compound; symmetry; theory; result
V3W3B8; Pmm2; r²SCAN; "second-order elastic constant C11 633 GPa; second-order elastic constant C12 152 GPa; second-order elastic constant C13 186 GPa; second-order elastic constant C22 536 GPa; second-order elastic constant C23 214 GPa; second-order elastic constant C33 622 GPa"
ZrPd2Al3 intermetallic; P6/mmm, #191; r²SCAN; "second-order elastic constant C11 243 GPa; second-order elastic constant C12 88.7 GPa; second-order elastic constant C13 87.3 GPa; second-order elastic constant C33 308 GPa; second-order elastic constant C44 79.7 GPa"
Zn2TiON2; Cmc2_1, #36; r²SCAN; "second-order elastic constant C44 45.4 GPa; second-order elastic constant C55 46.1 GPa; second-order elastic constant C66 48.0 GPa"
silver cobalt fluoride (Ag5Co2F12); C2/m, #12; r²SCAN+U; "second-order elastic constant C44 8.5 GPa; second-order elastic constant C55 10.5 GPa; second-order elastic constant C66 15.8 GPa; second-order elastic constant C15 11.7 GPa; second-order elastic constant C25 3.8 GPa; second-order elastic constant C35 -0.6 GPa"
ZnB9N; R-3m, #166; r²SCAN; "second-order elastic constant C11 460 GPa; second-order elastic constant C12 104 GPa; second-order elastic constant C13 118 GPa; second-order elastic constant C33 365 GPa; second-order elastic constant C44 170 GPa; second-order elastic constant C14 -31.2 GPa"
ZrTiPdAg intermetallic; P4mm, #99; r²SCAN; "second-order elastic constant C11 171 GPa; second-order elastic constant C12 103 GPa; second-order elastic constant C13 99.2 GPa; second-order elastic constant C33 177 GPa; second-order elastic constant C44 82.5 GPa; second-order elastic constant C66 77.5 GPa"
tantalum iridium indium antimonide (Ta2Ir2InSb); I-42d, #122; r²SCAN; "second-order elastic constant C11 292 GPa; second-order elastic constant C12 146 GPa; second-order elastic constant C13 147 GPa; second-order elastic constant C33 290 GPa; second-order elastic constant C44 84.9 GPa; second-order elastic constant C66 85.7 GPa"
CuCd(AsO4)(OH); Pnma; r²SCAN; "second-order elastic constant C44 36.8 GPa; second-order elastic constant C55 34.7 GPa; second-order elastic constant C66 29.2 GPa"
β-BaV2(P2O7)2; -; r²SCAN+U; "second-order elastic constant C24 6.4 GPa; second-order elastic constant C25 2.6 GPa; second-order elastic constant C26 -11.2 GPa; second-order elastic constant C34 -1.8 GPa; second-order elastic constant C35 1.9 GPa; second-order elastic constant C36 -8.3 GPa"
Mg4Pd3Ga intermetallic; P4/mmm, #123; r²SCAN; "second-order elastic constant C11 104 GPa; second-order elastic constant C12 91.5 GPa; second-order elastic constant C13 71.4 GPa; second-order elastic constant C33 109 GPa; second-order elastic constant C44 60.9 GPa; second-order elastic constant C66 54.8 GPa"
Cd4GeSe6; Cc, #9; r²SCAN+rVV10; second-order elastic constant C46 -1.2 GPa
MgIBr; C2/m; r²SCAN+rVV10; second-order elastic constant C46 -5.4 GPa
Bi-II; -; r²SCAN+rVV10; "second-order elastic constant C44 5.2 GPa; second-order elastic constant C55 14.4 GPa; second-order elastic constant C66 6.4 GPa; second-order elastic constant C15 8.7 GPa; second-order elastic constant C25 -10.7 GPa; second-order elastic constant C35 -22.6 GPa"
V6WRu5 intermetallic; Cmmm, #65; r²SCAN; "second-order elastic constant C44 110 GPa; second-order elastic constant C55 107 GPa; second-order elastic constant C66 126 GPa"
calcium cobalt silicide (Ca2CoSi2); C2/m, #12; r²SCAN; "second-order elastic constant C11 78.4 GPa; second-order elastic constant C12 42.5 GPa; second-order elastic constant C13 32.3 GPa; second-order elastic constant C22 135 GPa; second-order elastic constant C23 20.5 GPa; second-order elastic constant C33 143 GPa"
ZnHfN2; P3m1; r²SCAN; "second-order elastic constant C11 379 GPa; second-order elastic constant C12 138 GPa; second-order elastic constant C13 96.4 GPa; second-order elastic constant C33 384 GPa; second-order elastic constant C44 57.6 GPa; second-order elastic constant C14 5.4 GPa"